Calculated properties

Q: What does DFT-PBEsol give for a neutral arsenic interstitial (Asᵢ) in La₂Ir₄InAs₃ (space group No. 115) (30-atom cell, chemical potentials of the pure elements)?
A: The formation energy is 1.18 eV.

Task: estimate the DFT-PBEsol result for a neutral La vacancy (site 1 of 2) in La6Rh2CoAu (space group R3) (30-atom cell, from the pure elements).
Answer: formation energy 1.55 eV

Task: estimate the r2SCAN+rVV10 result for a neutral interstitial lithium atom (Liᵢ) in La₂GeS₅ (space group No. 55) (32-atom cell, chemical potentials of the pure elements) (remark: doubtful: a reported test of magnetic order or of stability may not show what is said of it).
Answer: formation energy -1.71 eV

Q: What does DFT-HSE06 give for neutral antisite antimony on the gallium sublattice (Sb_Ga) (next to 2 As and 2 Sb) in ordered In₀.₅Ga₀.₅As₀.₇₅Sb₀.₂₅ (space group No. 25) (32-atom cell, chemical potentials of the pure elements) (remark: doubtful: it includes the strain energy of another functional's geometry)?
A: The formation energy is 1.90 eV.

Task: estimate the DFT-PBEsol result for a neutral vacant cobalt site (Va_Co) (next to 2 Co, 4 Fe, 4 Ni and 2 Pt) in Fe₂Co₂PtNi₃ (space group No. 25) (32-atom cell, chemical potentials of the pure elements).
Answer: formation energy 1.84 eV

Task: estimate the DFT-PBEsol result for a neutral vacant aluminum site (Va_Al) (site 1 of 3) in ordered In₁.₅Al₁.₅NAs₂ (space group No. 156) (36-atom cell, chemical potentials of the pure elements).
Answer: formation energy 2.98 eV

Task: estimate the DFT (LDA) result for a neutral Sc-on-Ga antisite in Sc5Ga2Sn (space group Fmmm) (32-atom cell, from the pure elements) (remark: doubtful: it includes the strain energy of another functional's geometry).
Answer: formation energy 2.53 eV

Task: estimate the DFT-PBEsol result for a neutral vacant tin site (Va_Sn) in Rh₂PtSn (space group No. 123) (32-atom cell, chemical potentials of the pure elements).
Answer: formation energy 3.86 eV

Q: What does DFT-HSE06 give for a neutral oxygen interstitial (Oᵢ) in MnPt₃O₆ (space group No. 65) (30-atom cell, chemical potentials of the pure elements) (remark: not the ground state; doubtful: it includes the strain energy of another functional's geometry)?
A: The formation energy is 2.78 eV.

Q: What does PET-MAD-S 1.6 (machine-learned potential) give for neutral antisite strontium on the magnesium sublattice (Sr_Mg) in Sr₂MgIn₇ (space group No. 115) (40-atom cell, chemical potentials of the pure elements)?
A: The formation energy is 0.34 eV.

Q: What does DFT-PBEsol give for neutral antisite germanium on the hafnium sublattice (Ge_Hf) in HfRhGe (space group No. 157) (27-atom cell, chemical potentials of the pure elements)?
A: The formation energy is 2.61 eV.

Task: estimate the DFT-PBEsol result for a neutral In vacancy (site 2 of 3) in ScInN2 (space group P4mm) (48-atom cell, from the pure elements) (remark: doubtful).
Answer: formation energy 4.36 eV

Q: What does r2SCAN+D3(BJ) give for a neutral vacant titanium site (Va_Ti) in TiPtTe₄ (space group No. 164) (24-atom cell, chemical potentials of the pure elements)?
A: The formation energy is 3.47 eV.

Task: estimate the DFT-PBEsol result for a neutral vacant zinc site (Va_Zn) (site 2 of 3) in Mg₄ScZn₅ (space group No. 123) (40-atom cell, chemical potentials of the pure elements).
Answer: formation energy 1.07 eV

Q: What does vdW-DF3-opt2 give for neutral antisite aluminum on the antimony sublattice (Al_Sb) (site 2 of 3) in GaAl₅As₃Sb₃ (space group No. 6) (48-atom cell, chemical potentials of the pure elements) (remark: doubtful: it includes the strain energy of another functional's geometry)?
A: The formation energy is 2.27 eV.

Task: estimate the MACE-MPA-0 (machine-learned potential) result for a neutral vacant molybdenum site (Va_Mo) (next to 6 Se) in ordered MoSe₁.₅Te₀.₅ (space group No. 160) (24-atom cell, chemical potentials of the pure elements) (remark: doubtful: it includes the strain energy of another functional's geometry).
Answer: formation energy 3.72 eV

Q: What does DFT-r2SCAN give for a neutral vacant germanium site (Va_Ge) (site 1 of 3) in Ge₅Si₂ (space group No. 74) (28-atom cell, Si-rich growth conditions) (remark: doubtful: a label or description may not fit the structure that was computed)?
A: The formation energy is 2.81 eV.

Q: What does PBEsol+D3 give for a neutral vacant tellurium site (Va_Te) in Cu₂GeSeTe₂ (space group No. 36) (36-atom cell, chemical potentials of the pure elements) (remark: doubtful: it includes the strain energy of another functional's geometry)?
A: The formation energy is 1.65 eV.

Q: What does DFT (LDA) give for a neutral vacant gallium site (Va_Ga) (site 1 of 4) in Ga₂AlN₃ (space group No. 6) (48-atom cell, chemical potentials of the pure elements) (remark: doubtful: it includes the strain energy of another functional's geometry)?
A: The formation energy is 7.84 eV.

Task: estimate the DFT-r2SCAN result for a neutral vacant strontium site (Va_Sr) (site 1 of 2) in NaSr₂LaS₄ (space group No. 10) (32-atom cell, chemical potentials of the pure elements).
Answer: formation energy 7.62 eV

Task: estimate the PET-OMat-S (machine-learned potential) result for a neutral vacant platinum site (Va_Pt) in PtCu₂Al₂ (space group No. 156) (30-atom cell, chemical potentials of the pure elements).
Answer: formation energy 2.87 eV

Q: What does GAM give for a neutral Sr interstitial in SrPbTeO6 (space group P312) (27-atom cell, from the pure elements)?
A: The formation energy is -2.43 eV.

Task: estimate the DFT-HSE06 result for a neutral Mg interstitial in MgPb3SnS5 (space group Cm) (30-atom cell, from the pure elements).
Answer: formation energy 0.09 eV

Q: What does MACE-MPA-0+D3(BJ) (machine-learned potential) give for a neutral vacant oxygen site (Va_O) (site 3 of 4) in SiP₂O₇ (space group No. 14) (40-atom cell, chemical potentials of the pure elements)?
A: The formation energy is 4.73 eV.

Q: What does DFT-PBEsol give for neutral antisite nickel on the tungsten sublattice (Ni_W) in WMoRuNi (space group No. 47) (32-atom cell, chemical potentials of the pure elements)?
A: The formation energy is 0.47 eV.

Task: estimate the MS0 result for a neutral Al vacancy in MgGa6Al (space group P4/mmm) (32-atom cell, from the pure elements) (remark: doubtful: it includes the strain energy of another functional's geometry).
Answer: formation energy 0.21 eV

Q: What does DFT-PBEsol give for a neutral vacant zinc site (Va_Zn) (4-fold site) in Zn₂HfO₄ (space group No. 74) (28-atom cell, chemical potentials of the pure elements)?
A: The formation energy is 5.55 eV.

Q: What does DFT-HSE06 give for a neutral As-on-In antisite (site 1 of 3) in In5As3Sb2 (space group C2/m) (30-atom cell, from the pure elements) (remark: doubtful: it includes the strain energy of another functional's geometry)?
A: The formation energy is 0.43 eV.

Task: estimate the DFT-HSE06 result for a neutral vacant tantalum site (Va_Ta) (site 2 of 2) in VTaNbC₃ (space group No. 156) (48-atom cell, chemical potentials of the pure elements) (remark: doubtful: it includes the strain energy of another functional's geometry).
Answer: formation energy 4.39 eV

Task: estimate the r2SCAN+SOC result for a neutral Te vacancy (site 4 of 4) in Pb8STe7 (space group P-1) (32-atom cell, from the pure elements) (remark: doubtful: it includes the strain energy of another functional's geometry).
Answer: formation energy 1.92 eV

Task: estimate the DFT-r2SCAN result for a neutral vacant silicon site (Va_Si) (site 3 of 3) in ordered Ge₀.₇₅Si₀.₂₅ (space group No. 143) (72-atom cell, Ge-rich growth conditions) (remark: doubtful).
Answer: formation energy 2.56 eV

Task: estimate the vdW-DF2 result for neutral antisite copper on the zirconium sublattice (Cu_Zr) in ZrAuCu₄ (space group No. 216) (24-atom cell, chemical potentials of the pure elements).
Answer: formation energy 1.75 eV